First-principles data

Neutral antisite Au on the Sc sublattice in ScPdAuAg [I-4m2, tetragonal] (32-site supercell, all Δμ = 0 relative to the elemental phases) was studied in PBEsol, where its ΔEf equals 2.14 eV. Within HSE06, a neutral Nb vacancy defect (next to 4 Nb and 4 Ta) in Ta₃Nb₈ [C2/m, monoclinic] (33-atom cell, Ta-rich growth conditions) (remark: doubtful: it includes the strain energy of another functional's geometry) is found to have a ΔEf of 3.09 eV. Within MACE-MPA-0 (machine-learned potential), a neutral Ti interstitial in LaTi2Ir2 [I4/mmm] (25-atom cell, from the pure elements) is found to have a ΔEf of 1.86 eV. Neutral antisite P on the Te sublattice (site 2 of 2) in Y₄SnPTe₂ [P2/m, monoclinic] (32-site supercell, all Δμ = 0 relative to the elemental phases) was studied in r²SCAN, where its ΔEf equals -0.22 eV. A neutral Sc vacancy defect (5-fold site) in Sc₂S [P4/nmm, tetragonal] (24-atom cell, S-rich growth conditions) was studied in LDA (remark: doubtful: it includes the strain energy of another functional's geometry), where its ΔEf equals 0.19 eV. Within r²SCAN, a neutral O vacancy defect (site 2 of 4) in NiAsO₂ [P1, triclinic] (32-site supercell, all Δμ = 0 relative to the elemental phases) (remark: not the ground state) is found to have a ΔEf of 2.39 eV. Within MACE-MPA-0 (machine-learned potential), neutral antisite In on the Ag sublattice (site 2 of 2) in Sr₅Ag₂In [Fmmm, orthorhombic] (32-site supercell, all Δμ = 0 relative to the elemental phases) (remark: doubtful: a label or description may not fit the structure that was computed) is found to have a ΔEf of -0.09 eV. Neutral interstitial O in AlSeO₄F [P-1, triclinic] (28-site supercell, all Δμ = 0 relative to the elemental phases) was studied in PBEsol, where its ΔEf equals 2.35 eV. Within LDA, a neutral Te interstitial in MnTe2S6 [C2/m] (27-atom cell, from the pure elements) (remark: doubtful: it includes the strain energy of another functional's geometry) is found to have a ΔEf of 1.25 eV. Within HSE06, a neutral O vacancy in GdPd2O4 [I41/a] (28-atom cell, from the pure elements) (remark: doubtful: it includes the strain energy of another functional's geometry) is found to have a ΔEf of 1.73 eV. The neutral Ar interstitial in Nb₆Mn₃O₁₁ [P-3m1, trigonal] (40-site supercell, all Δμ = 0 relative to the elemental phases) was studied in PBEsol (remark: not the ground state), where its ΔEf equals 5.31 eV. Within r²SCAN, a neutral N vacancy (next to 2 Y and 4 Zr) in YZr3N4 [Cmmm] (32-atom cell, from the pure elements) is found to have a ΔEf of 4.08 eV. Within r²SCAN+D3(BJ), the neutral H interstitial in TiHfTaSe₆ [P3m1, trigonal] (36-site supercell, all Δμ = 0 relative to the elemental phases) is found to have a ΔEf of 0.71 eV. Neutral antisite Ga on the Sc sublattice (site 3 of 4) in Sc₇GaN₈ [C2/m, monoclinic] (32-site supercell, all Δμ = 0 relative to the elemental phases) was studied in MACE-MPA-0 (machine-learned potential), where its ΔEf equals 4.15 eV. Within PBEsol, a neutral O vacancy defect (site 3 of 3) in ZrTi₂O₆ [C2, monoclinic] (36-site supercell, all Δμ = 0 relative to the elemental phases) is found to have a ΔEf of 6.13 eV. A neutral Fe vacancy defect (13-fold site) in Fe₆BGe₂ [P-62m, hexagonal] (27-site supercell, all Δμ = 0 relative to the elemental phases) was studied in vdW-DF-cx (remark: doubtful: it includes the strain energy of another functional's geometry), where its ΔEf equals 0.84 eV.